First-principles data

When Y4RuPt6Ge6 [Im-3m] is calculated with r2SCAN, the bulk modulus B is 149 GPa.
We ran r2SCAN on Cd4MnFe4Al6S20 [I-42m] and found that its bulk modulus B is 42 GPa.